Calculations on TlYbO2 [R-3m] with mBJ (remark: doubtful) yield an orientationally averaged effective hole mass (harmonic average) of 0.528 m0.

With rev-vdW-DF2, we obtain for NS3F [Pc] (remark: doubtful) an orientationally averaged effective hole mass (harmonic average) of 1.716 m0.

Calculations on Cu2Bi2TiO4SeS [Cmcm, no. 63] with DFT-PBEsol (remark: doubtful: the gap is so narrow that the bands may be inverted) yield an orientationally averaged effective hole mass (harmonic average) of 0.810 m0.

With rVV10, we obtain for C2F3N [Cmc21, no. 36] (at 3 GPa) (remark: doubtful) an orientationally averaged effective hole mass (harmonic average) of 5.471 m0.